Crystal  Symmetry  System  Theory  Result
ZnIn2SnN4  Pmm2  -  PBEsol  arithmetic mean of the Voigt and Reuss shear moduli 55.52 GPa; Young's modulus (Voigt–Reuss–Hill average) 146.6 GPa; highest Gamma-point phonon wavenumber of the calculated cell 625.1 1/cm; Poisson's ratio (Voigt–Reuss–Hill average) 0.320; longitudinal sound velocity vl (polycrystalline) 5.593 km s⁻¹; shear sound speed (polycrystalline) 2.875 km s⁻¹
TiMo3S6Se2  Pm, No. 6  -  r2SCAN+D3(BJ)  unit-cell parameter a 5.622 angstrom; b-axis length 3.229 angstrom; c-axis lattice parameter 12.39 angstrom
VW2Si6  I4/mmm, No. 139  (110)-oriented surface, 6.7 Å film  HSE06  WF 4.28 eV
Nb2V2S5Te3  Pm  -  rev-vdW-DF2  density of states N(E) averaged over approximately EF ± 0.4 eV 0.704 states/eV per atom; degree of spin polarisation around EF -6.16 %; largest local spin magnetic moment μ_spin 0.806 Bohr magnetons